Calculated properties

When the band of the skeletal bend at CH bonded to two C and Ru (mixed with the bend of CH bonded to two C and Ru; skeletal bend at Ru bonded to five C and four W; the higher in wavenumber of 2 such; 2 modes per cell) at the reacting site after the step RuCp2 → Ru(C5H5)* + C5H5* on W(110) (clean) (in-plane cell area of 1.1 nm²) is calculated with PBEsol (remark: not checked against measurements; the product may have lower forms), the IR intensity per cell from the dynamic dipole normal to the surface is 0.2 km/mol.

When a substitutional Li impurity at the Ga site next to a substitutional Li impurity at the Ga site in β-Ga2O3 (space group C2/m) (charge -1, spin 1/2, on the Ga site with 4 O at a mean 1.84 Å and the Ga site with 4 O at a mean 1.84 Å, about C2 symmetry, nucleus: Ga with 6 O at 1.94 to 2.10 Å, 1.94 Å from the atom with the most spin, mean of 2 alike) is calculated with HSE06 (remark: the isotropic part lacks core polarization), the ⁶⁹Ga principal hyperfine coupling constant (smallest in magnitude) is -47.5 MHz, the ⁶⁹Ga principal hyperfine coupling constant (second largest in magnitude) is -48.6 MHz and the ⁶⁹Ga A-tensor eigenvalue of largest magnitude is -49.4 MHz.